formula  space group  system  method  formation energy per atom [eV/atom]
Mo2Se3Te  P-6m2  P3m1 ordered phase, 15% dissimilar pairs  r²SCAN+D3(BJ)  -0.62
Y2V2O3S3  P-4m2  -  DFT (PBEsol)  -1.97